1. rhombohedral Ba$_2$MgSbO$_6$ in R$\bar{3}$m: HSE06 calculated band gap 0.00 eV
2. La4Ge5Si2 in P2/m: HSE06 calculated band gap 0.00 eV